Calculated properties

rMGGAC run on GeHf2Se8Zr (Cmmm) finished: density of states within about 0.4 eV of the Fermi level = 0.290 states/eV per atom
mBEEF run on La4SbSiTe2 (Imma) finished: density of states within about 0.4 eV of the Fermi level = 0.386 states/eV per atom
r²SCAN run on WTiSn2Te8 (C2/m) finished: density of states within about 0.4 eV of the Fermi level = 0.589 states/eV per atom
AM05 run on ordered SnZnSe1.75Te0.25 (P3m1) finished: density of states within about 0.4 eV of the Fermi level = 0.241 states/eV per atom